When BaPt2Sb2 (space group C2/m) is calculated with DFT (r2SCAN), the absorption of a small sphere in water (400 to 700 nm) is 23 μm²/μm³ and the absorption of a small sphere in water (700 to 1350 nm) is 7.3 μm²/μm³.
We ran DFT (r2SCAN) on AgCs2P2O7 (space group Cc) and found that its formation energy is -2.1 eV per atom.